DFT results

Within PET-MAD-S 1.6 (machine-learned potential), NbSiC2 (space group Pm, no. 6) is found to have a formation enthalpy of -0.04 eV/atom.
Mo2WN3 (space group C2/m, no. 12) was studied in PET-MAD-S 1.6 (machine-learned potential), where its formation enthalpy equals -0.45 eV/atom.